Calculated properties

With r2SCAN+D3(BJ), we obtain for ordered NbAs0.5P0.5 (No. 5) a formation energy from the elements of -1.0 eV/atom.
Calculations on the (0 0 1) surface of N1 Sc2 (No. 141) (4.7 Å thick) with LDA yield a work function φ of 2.3 eV.
Calculations on the (0 0 1) surface of H1 N1 Sr1 (No. 63) (8.1 Å thick) with HSE06 yield a VBM depth below vacuum of 3.2 eV.
Calculations on neutral antisite titanium on the rhodium sublattice in Rh3 Ti4 (No. 148) (28-atom host supercell, Rh-rich regime) with PET-MAD-S 1.6 (machine-learned potential) yield a defect formation enthalpy ΔH_f of 2.4 eV.